Simulation summary

Compound	Space group	Case	Functional	Remark	Result
wurtzite AlN	P63mc	Ir on Al's site, charge -2, spin 1, about C3v symmetry, nucleus: N with 3 Al at 1.82 to 1.83 Å and 1 Ir at 2.25 Å, 2.25 Å from the atom with the most spin, mean of 3 alike	PBEsol on HSE06 geometries	-	a_iso(¹⁴N) 7.09 MHz; ¹⁴N anisotropic hyperfine constant b (A∥ = a + 2b) 2.25 MHz; ¹⁴N NQCC 1.47 MHz; integrated spin magnetization in the atom's Voronoi volume 0.106 electrons
gallium(III) nitride	-	pair made of Cd at the Ga position and Mn at the Ga position, charge +1, spin 1, about Cs symmetry, nucleus: N with 1 Mn at 1.74 Å, 2 Ga at 2.01 Å and 1 Cd at 2.28 Å, 1.74 Å from the atom with the most spin	HSE	-	a_iso(¹⁴N) -3.92 MHz; ¹⁴N anisotropic hyperfine constant b (A∥ = a + 2b) -2.21 MHz; ¹⁴N NQCC 1.16 MHz; EFG asymmetry (V_xx − V_yy)/V_zz 0.10; integrated spin magnetization in the atom's Voronoi volume -0.060 electrons; PAW-sphere s spin population of the atom -0.004 electrons
β-Si3N4	P63/m	Rh on Si's site, charge 0, spin 1/2, about Cs symmetry, nucleus: N with 2 Si at 1.73 Å and 1 Rh at 2.00 Å, 2.0 Å from the atom with the most spin	HSE	-	a_iso(¹⁴N) 0.86 MHz; ¹⁴N anisotropic hyperfine constant b (A∥ = a + 2b) 3.52 MHz; ¹⁴N NQCC -3.26 MHz; EFG asymmetry (V_xx − V_yy)/V_zz 0.75; integrated spin magnetization in the atom's Voronoi volume 0.055 electrons; PAW-sphere s spin population of the atom 0.001 electrons
h-boron nitride	P6_3/mmc, no. 194	pair made of C at the B position and the B vacancy, at the measured lattice, charge 0, spin 1, about Cs symmetry, nucleus: N with 3 B at 1.44 to 1.46 Å, 2.39 Å from the atom with the most spin	r²SCAN on HSE06 geometries	not fully relaxed; in a test radical the isotropic part was over 25% off the all-electron value	a_iso(¹⁴N) 7.29 MHz; ¹⁴N anisotropic hyperfine constant b (A∥ = a + 2b) 1.36 MHz
theta-aluminium oxide	-	pair made of N at the O position and Si at the Al position, charge +1, spin 1/2, on the Al site with 4 O at a mean 1.77 Å and the O site with 3 Al at a mean 1.79 Å, about C1 symmetry, nucleus: N with 1 Si at 1.72 Å and 2 Al at 1.86 to 1.97 Å, part of the defect and with the most spin	r²SCAN on HSE06 geometries	in a test radical the isotropic part was over 25% off the all-electron value	a_iso(¹⁴N) 50.6 MHz; ¹⁴N anisotropic hyperfine constant b (A∥ = a + 2b) 39.5 MHz
zircon-type hafnium orthosilicate	-	pair made of Al at the Si position and N at the O position, charge +3, spin 1/2, about C1 symmetry, nucleus: N with 1 O at 1.16 Å, part of the defect and with the most spin	DD-PBE0 on HSE06 geometries	-	a_iso(¹⁴N) 21.1 MHz; ¹⁴N anisotropic hyperfine constant b (A∥ = a + 2b) 42.5 MHz; ¹⁴N NQCC 7.49 MHz; integrated spin magnetization in the atom's Voronoi volume 0.710 electrons
indium(III) phosphide	-	pair made of N at the P position and the In vacancy, charge -2, spin 1/2, about Cs symmetry, nucleus: N with 3 In at 2.11 to 2.12 Å, part of the defect, 4.65 Å from the atom with the most spin	DD-PBE0 on HSE06 geometries	-	a_iso(¹⁴N) 0.29 MHz; ¹⁴N anisotropic hyperfine constant b (A∥ = a + 2b) 0.41 MHz; ¹⁴N NQCC -3.54 MHz; integrated spin magnetization in the atom's Voronoi volume 0.008 electrons
monoclinic hafnium dioxide	P2_1/c, no. 14	pair made of Ta at the Hf position and N in an interstitial position, charge -3, spin 1/2, about C1 symmetry, nucleus: N with 1 Ta at 2.10 Å, 3 Hf at 2.12 to 2.23 Å and 1 O at 2.38 Å, part of the defect, 2.1 Å from the atom with the most spin	PBEsol on HSE06 geometries	-	a_iso(¹⁴N) -2.17 MHz; ¹⁴N anisotropic hyperfine constant b (A∥ = a + 2b) 1.42 MHz; integrated spin magnetization in the atom's Voronoi volume 0.039 electrons